According to r2SCAN ΔSCF, the $\mathrm{As_{Ga}}$–$\mathrm{C_{As}}$ complex in zinc-blende gallium(III) arsenide (charge -1, atom: As with 1 C at 2.05 Å and 3 As at 2.64 to 2.72 Å, part of the defect) (remark: such values missed their lab check; one k-point can split like atoms by about 0.3 eV) has a binding-energy shift of the As 3d photoemission peak from its position in the defect-free material of 0.54 eV, an As 3d initial-state CLS vs. defect-free bulk of 0.70 eV and a core-hole screening component of the arsenic 3d XPS chemical shift vs. the defect-free crystal of -0.16 eV.